DFT results

Calculations on NbSbO5 [Cc] with r²SCAN yield a high-frequency dielectric constant ε_∞ (r2SCAN) of 4.10. With r²SCAN, we obtain for RuGa2 intermetallic [Fddd] a high-frequency dielectric constant ε_∞ (r2SCAN) of 24.88. Calculations on the scandium indium telluride ScInTe3 [Cmc21] with r²SCAN yield a high-frequency dielectric constant ε_∞ (r2SCAN) of 9.04. With r²SCAN, we obtain for the ruthenium molybdenum selenide RuMo2Se4 [P-1] a high-frequency dielectric constant ε_∞ (r2SCAN) of 15.59. Calculations on CuIn3Sb2Te2 [P-4m2] with r²SCAN yield a high-frequency dielectric constant ε_∞ (r2SCAN) of 14.88. Calculations on SiS2 [P21/c] with r²SCAN yield a high-frequency dielectric constant ε_∞ (r2SCAN) of 4.12. Calculations on the copper tantalum telluride Cu3TaTe4 [P-43m] with r²SCAN yield a high-frequency dielectric constant ε_∞ (r2SCAN) of 8.43. Calculations on Sr2Ti3O8 [C2/m] with r²SCAN yield a high-frequency dielectric constant ε_∞ (r2SCAN) of 4.35.